Computed values

Task: estimate the DD-r²SCAN result for the vacancy-W pair (VZn–WIn) in InGaZnO4 [P2/m] (with its cations ordered, on the In site with 6 O neighbours at a mean 2.19 Å, net spin 1 μB at charge +2 and 0 μB at charge +1) (remark: the carrier changes its orbital on the way; from an extrapolated curve; such barriers missed their lab check, and real ones can be far lower).
Answer: classical activation energy for hole capture at charge +1, from the CC diagram 0.02 eV

Task: estimate the r²SCAN+rVV10 with HSE06 band edges result for W on Sb's site in stibnite Sb2S3 [Pnma] (on the 4c site with 5 S neighbours at a mean 2.70 Å) (remark: a charge may not be stable).
Answer: no-phonon line energy for hole trapping by the defect in charge state +1 1.03 eV, relaxation energy for hole capture in charge state +1 0.30 eV, ⟨ħω⟩ (h⁺ capture, initial q = +1) 32 meV, S (Huang–Rhys, lower bound) for h⁺ capture at q = +1 9.6, classical barrier ΔE_b for non-radiative hole capture in the +1 charge state 0.43 eV and emission FWHM at 300 K for hole capture in charge state +1 0.31 eV

Q: What does rev-vdW-DF2//r²SCAN+rVV10 give for the reaction O-H* + SiH2(NEt2)2 → O-SiH2(NEt2)* + HNEt2 (first ligand exchange) on hydroxylated monoclinic HfO2(-111), with 2.3 terminal OH, 2.3 bridging OH and 2.3 H2O per nm² (1.31 nm² cell) (remark: not checked against measurements)?
A: The adsorption energy before reaction, E(adsorbed) − E(separated) is -0.89 eV and the reaction energy ΔE, separated reactants → separated products, at the most favorable site found is -1.00 eV.

Q: What does HSE06-D3(BJ)//r²SCAN+rVV10 give for the reaction O-H* + O-TiCl3* → (O)2TiCl2* + HCl (later ligand exchange; following O-H* + TiCl4 → O-TiCl3* + HCl; the grafted Ti is bonded to one O and two OH of the surface) on hydroxylated α-Al2O3(0001), with 15.3 bridging OH per nm² (1.37 nm² cell) (remark: not checked against measurements)?
A: The reaction energy to the separated products at the best site found is 1.10 eV.

Task: estimate the r²SCAN result for the vacancy-Te pair (VP–TeP) in 3C-GaP (charge +2) (remark: such values missed their lab check, which had only other elements; one k-point can split like atoms by about 0.3 eV).
Answer: Ga 2p initial-state CLS (binding-energy scale, perfect-crystal reference) of one atom at a distance of 1.5 Å from the defect centre 1.18 eV, initial-state P 2p BE shift vs. the perfect crystal (avg. of 2 atoms, 3.3 Å from defect center) 0.43 eV, gallium 2p initial-state chemical shift in binding energy, referenced to the perfect lattice and averaged over the 2 atoms in the lower-valued of 2 distinct sets lying 3.3 Å from the centre of the defect 0.74 eV, initial-state ΔE_B(Ga 2p) w.r.t. perfect crystal (avg. of 2 atoms at r = 3.3 Å from defect center, higher-valued of 2 site types at this r) 1.27 eV, initial-state P 2p BE shift vs. the perfect crystal (avg. of 2 atoms, 3.4 Å from defect center) 0.79 eV and Ga 2p initial-state CLS (binding-energy scale, perfect-crystal reference) of one atom at a distance of 3.7 Å from the defect centre 0.97 eV

Q: What does r²SCAN give for Ru at the coincidence interface of Mo(110) with Ti(0001) (one solute atom per 1.05 nm², matched at 15:14 surface cells, rotated by 0.4°, Ti strained by 1.4% and -0.6%) (remark: not checked against measurements; an idealized interface, with no sites tried inside the Ti; the partner has distorted; may depend strongly on the coverage; a lower, rearranged form isn't counted; the host has moments that may be an artifact)?
A: The free-surface segregation energy of a substitutional solute in molybdenum, segregated to the Mo fracture surface (negative if bound) is -0.62 eV.

Q: What does r²SCAN give for one impact of a neutral 50 eV Ar atom on α-quartz SiO2(0001) with 9.7 geminal silanols per nm², after 6.3 exchanges per nm² of OH for F (incident along the normal, on a line that passes 0.42 Å from F at the top and 1.70 Å from H 0.1 Å below the top, slab at 0 K, at the moment of the greatest force on the projectile) (remark: not checked against measurements; one trajectory, not a mean)?
A: The potential energy with respect to the substrate at rest and the projectile at infinite separation is 17.69 eV.

Q: What does PBEsol on rescaled r²SCAN geometries give for (111) cleavage of PbTe [Fm-3m] (cut between atomic planes 1.89 Å apart, with Te outermost on one side and Pb on the other) (remark: not checked against measurements; may be of another magnetic state; may depend on the slab's thickness)?
A: The relaxed work of separation W_sep in the 1×1 surface cell (both surfaces combined) is 1.493 J m-2 and the unrelaxed work of separation (both surfaces combined) is 2.02 J m-2.

Task: estimate the optB88-vdW//rev-vdW-DF2 result for the reaction SiH2Cl2* → SiHCl2* + H* on Co/Si-terminated CoSi(100) precovered with 1.9 (EtCp) per nm² (1.56 nm² cell) (remark: the same calculation in rev-vdW-DF2 missed its lab check on clean surfaces' barriers).
Answer: reverse reaction barrier with respect to separately adsorbed products 0.00 eV and TS energy vs. gas-phase reactant -1.51 eV

Q: What does PBEsol give for Pca2₁ HfO2 with 6.25% Y on cation sites, compensated by vacancies on 1.56% of O sites ((001) film at -3% biaxial strain, one quasi-random Hf30Y2O63 cell, uniform polarization reversal through the tetragonal structure) (remark: not checked against measurements)?
A: The polarization reversal barrier is 62.3 meV per formula unit, the relative energy of the reversed state (initial state = 0, dopants not redistributed) is 20.0 meV per formula unit and the spontaneous polarization P_s (half the switched charge along c) is 57.4 μC/cm2.

Task: estimate the harmonic transition-state theory on rev-vdW-DF2 result for the reaction HCOOH* → HCOO* + H* on Mo(110) precovered with 2.9 (CH3)3CN per nm² (1.75 nm² cell) (remark: this method missed its lab check on clean surfaces' barriers).
Answer: base-10 logarithm of the forward reaction rate constant in s⁻¹ at 200 °C 10.3, base-10 logarithm of the forward reaction rate constant in s⁻¹ at 300 °C 10.8, base-10 logarithm of the forward reaction rate constant in s⁻¹ at 400 °C 11.1 and log10 of the reverse rate constant in s⁻¹ at 300 °C, per site at unit coverages -2.5

Q: What does r²SCAN give for interstitial Co in PbZrO3 [Pbam]?
A: The Co–O nearest-neighbour bond length for charge +5 is 1.80 Å, the Co–O nearest-neighbour bond length for charge +3 is 1.86 Å, the Co–O nearest-neighbour bond length for charge +2 is 1.94 Å, the Co–O nearest-neighbour bond length for charge +1 is 2.10 Å, the Co–O nearest-neighbour bond length for charge 0 is 1.98 Å and the Co–O nearest-neighbour bond length for charge -1 is 1.96 Å.